r²SCAN+rVV10 run on P21/c ZrO2 with 3.12% of the cations replaced by Ga and 3.12% by Ta, stress-free, one quasi-random Zr30GaTaO64 cell finished: Z*(Ga), mean = 3.72 e, Z*(Zr), mean = 5.30 e, Z*(Ta), mean = 6.27 e, Z*(O), mean = -2.64 e
r²SCAN+rVV10 run on Sc-doped wurtzite GaN with Sc on 41.7% of cation sites, (0001) film at +2% biaxial strain, one quasi-random Ga28Sc20N48 cell finished: average Born dynamical charge of Ga transverse to the c axis = 2.77 e, average Born effective charge of Ga along the c axis = 2.87 e, average Born dynamical charge of Sc transverse to the c axis = 3.03 e, average Born effective charge of Sc along the c axis = 3.39 e, average Born dynamical charge of N transverse to the c axis = -2.88 e, average Born effective charge of N along the c axis = -3.08 e
r²SCAN+rVV10 run on wurtzite GaN co-doped with Li (12.5% of cation sites) and P (12.5% of cation sites), stress-free, one quasi-random Ga36Li6P6N48 cell finished: average Born dynamical charge of Ga transverse to the c axis = 2.67 e, average Born effective charge of Ga along the c axis = 2.76 e, average Born dynamical charge of P transverse to the c axis = 3.31 e, average Born effective charge of P along the c axis = 3.36 e, average Born dynamical charge of Li transverse to the c axis = 0.99 e, average Born effective charge of Li along the c axis = 1.09 e
r²SCAN+rVV10 run on Ga-doped wurtzite AlN with Ga on 66.7% of cation sites, stress-free, one quasi-random Ga32Al16N48 cell finished: average Born dynamical charge of Ga transverse to the c axis = 2.60 e, average Born effective charge of Ga along the c axis = 2.73 e, average Born dynamical charge of Al transverse to the c axis = 2.58 e, average Born effective charge of Al along the c axis = 2.71 e, average Born dynamical charge of N transverse to the c axis = -2.59 e, average Born effective charge of N along the c axis = -2.72 e
r²SCAN+rVV10 run on polar orthorhombic (Pca21) Hf0.5Zr0.5O2 with Ga on 6.25% of the cation sites and compensating vacancies on 1.56% of the O sites, (001) film at 0% biaxial strain, one quasi-random Hf15Zr15Ga2O63 cell finished: Z*(Ga), mean = 3.49 e, Z*(Hf), mean = 5.21 e, Z*(Zr), mean = 5.29 e, Z*(O), mean = -2.61 e
r²SCAN+rVV10 run on wurtzite GaN with Mg on 8.33% of the cation sites and Si on 8.33% of the cation sites, (0001) film at -2% biaxial strain, one quasi-random Ga40Mg4Si4N48 cell finished: average Born dynamical charge of Ga transverse to the c axis = 2.60 e, average Born effective charge of Ga along the c axis = 2.76 e, average Born dynamical charge of Mg transverse to the c axis = 1.84 e, average Born effective charge of Mg along the c axis = 1.96 e, average Born dynamical charge of Si transverse to the c axis = 3.17 e, average Born effective charge of Si along the c axis = 3.21 e